Computed values

Al2MgS4 (No. 166) was studied in r²SCAN+rVV10 with independent particles and HSE06's gap, where absorption reaches 1 per μm (remark: by direct transitions alone, 1.23 eV above the indirect gap), where its threshold energy hν for an absorption coefficient of 1 per micron equals 4.21 eV.

Within r²SCAN with independent particles and r²SCAN's gap, where absorption reaches 1 per μm, ZnBa2As2 (No. 72) (remark: by direct transitions alone, 0.20 eV above the indirect gap) is found to have a threshold energy hν for an absorption coefficient of 1 per micron of 1.16 eV.

Ba2MgMoN4 (P3121) (gap: HSE06, wavelength: 589, thickness: 500) was studied in PBEsol with independent particles and HSE06's gap, where absorption reaches 1 per μm (remark: 0.30 eV above the gap), where its threshold energy hν for an absorption coefficient of 1 per micron equals 3.65 eV.

Within r²SCAN+rVV10 with independent particles and HSE06's gap, where absorption reaches 1 per μm, AuSbO4 (No. 65) (remark: 0.39 eV above the gap) is found to have a threshold energy hν for an absorption coefficient of 1 per micron of 3.01 eV.

Within r²SCAN+rVV10 with independent particles and HSE06's gap, where absorption reaches 1 per μm, CaBaNI (No. 160) (remark: by direct transitions alone, 0.18 eV above the indirect gap) is found to have a threshold energy hν for an absorption coefficient of 1 per micron of 2.83 eV.

InSiTe3 (No. 148) (gap: HSE06, wavelength: 589, thickness: 50) was studied in r²SCAN+rVV10 with independent particles and HSE06's gap, where absorption reaches 1 per μm (remark: by direct transitions alone, 0.15 eV above the indirect gap), where its threshold energy hν for an absorption coefficient of 1 per micron equals 1.48 eV.